- alpha-quartz SiO2 (P3221), C–Na complex (C_Si–Na_i), charge 0, spin 1/2, about C1 symmetry, nucleus: Si with 4 O at 1.61 to 1.62 Å, 2.9 Å from the atom with the most spin: HSE (remark: the isotropic part lacks core polarization) ²⁹Si principal hyperfine coupling constant (smallest in magnitude) -46.3 MHz, ²⁹Si A-tensor principal component of second-largest magnitude -46.4 MHz, largest-magnitude principal value of the ²⁹Si hyperfine tensor -57.4 MHz
- 4H-SiC (P63mc), Sc on Si's site next to Si on C's site, 4H polytype, charge 0, spin 1/2, on the quasi-cubic site of C and the quasi-cubic site of Si, about C3v symmetry, nucleus: Si with 3 Si at 2.17 to 2.18 Å and 1 Sc at 2.53 Å, part of the defect and with the most spin: HSE (remark: the isotropic part lacks core polarization) ²⁹Si principal hyperfine coupling constant (smallest in magnitude) -66.8 MHz, ²⁹Si A-tensor principal component of second-largest magnitude -66.8 MHz, largest-magnitude principal value of the ²⁹Si hyperfine tensor -266 MHz